Calculated properties

Formula; Symmetry; Method; Result
TaZn₂LaBa₂O₈; P4/mmm, No. 123; DFT-HSE06; "calculated minimum vertical gap between the valence and conduction bands 2.92 eV; calculated band gap including spin-orbit coupling 1.27 eV; calculated minimum direct band gap with spin-orbit coupling 2.86 eV"
C₁₄H₁₅Cl₂NS; P-1, No. 2; DFT-HSE06; "calculated minimum vertical gap between the valence and conduction bands 4.48 eV; calculated band gap including spin-orbit coupling 4.39 eV"
PuYLi₂O₆; R-3, No. 148; DFT-HSE06; calculated minimum vertical gap between the valence and conduction bands 3.37 eV
Pu₂PbO₆; C2/m, No. 12; DFT-HSE06; calculated minimum vertical gap between the valence and conduction bands 3.04 eV